Calculations on rhombohedral ZnAl₂HfO₆ (R3) with r2SCAN yield a total (electronic + ionic) dielectric constant of 15.

Calculations on cubic Cs₂Pb₂O₃ (I2₁3) with MACE-MPA-0 (machine-learned potential) yield a ΔEf of -1.3 eV/atom.

With HSE06, we obtain for rhombohedral Sc₂LiCuO₄ (R-3m) (1:1 superlattice) a ΔEf of -2.8 eV/atom.

With AM05, we obtain for cubic Hf₃MnO (Pm-3m) a mean atomic volume of 16 Å^3/atom.